rev-vdW-DF2 run on SiI3 on tetragonal MoSi2(112) with Si termination (remark: this method missed its lab check) finished: formation energy (against HI(g), SiH4(g) and H2(g)) = -3.58 eV
r²SCAN+rVV10//rev-vdW-DF2 run on CH2CCHCH adsorbed on Ir(111) (remark: the same calculation in rev-vdW-DF2 missed its lab check) finished: formation energy (against CH4(g) and H2(g)) = 3.25 eV
rev-vdW-DF2 run on Ti(CH3)Br3 adsorbate on Al3Ti(110), Al-terminated (remark: this method missed its lab check) finished: formation energy (against Ti(s), HBr(g), CH4(g) and H2(g)) = -5.22 eV
DD-PBE0 run on Cl_O in amorphous In-Ga-Zn-O (In:Ga:Zn = 1:3:2), at an O site originally bonded to Ga at 1.85 Å, In at 2.09 Å, In at 2.09 Å, Fermi level at the conduction band minimum, against ½Cl2 and ½O2 (remark: a learned potential made the glass; not checked against measurements; one site in one model) finished: formation energy (charge +1) = 3.13 eV, formation energy (charge -1) = 2.85 eV
rev-vdW-DF2 run on CH3CH(CH2)CH3/γ-TiAl(110) (Al-terminated) (remark: this method missed its lab check) finished: formation energy (against CH4(g) and H2(g)) = 2.36 eV
optB88-vdW//rev-vdW-DF2 run on NH adsorbed on Ru(0001) precovered with 9.8 NH per nm², 1.02 nm² cell (remark: the same calculation in rev-vdW-DF2 missed its lab check on clean surfaces) finished: formation energy (against NH3(g) and H2(g)) = 0.33 eV, change in adsorption energy from the clean surface (positive if weaker) = 1.13 eV
r²SCAN+rVV10//rev-vdW-DF2 run on NiI adsorbed on Ni/Si-terminated NiSi(111) (remark: the same calculation in rev-vdW-DF2 missed its lab check) finished: formation energy (against Ni(s), HI(g) and H2(g)) = -2.45 eV
HISS run on Si vacancy near the interface of SiO2 on 4H-SiC(11-20), 0.7 Å into the 4H-SiC from interface 2, at a site bonded to 3 C + 1 O, Fermi level at the VBM of 4H-SiC, against Si (remark: one site in one model; the defect moves or rebonds away from this site; includes a wider rearrangement of the stack; probably a metastable form; not checked against measurements) finished: formation energy (charge -2) = 9.97 eV